Calculated properties

We ran HSE06 ΔSCF on a Si atom (bonded to 2 O at 1.64 to 1.92 Å and 2 Si at 2.35 to 2.38 Å; 4.1 Å from the defect's centre; 0.9 Å into the Si from the interface) at a Si vacancy (charge 0; 0.6 Å into the Si from the interface) in a stack of model 3 of the SiO$_{2}$/Si(001) interface (remark: atoms' shifts narrowly missed their lab check; one small model of the interface; includes a wider rearrangement of the stack; atoms move off their sites; the frozen core made Si's shifts 12% too large in test molecules) and found that its defect-induced shift in the Si 2p binding energy of the same atom is 0.25 eV.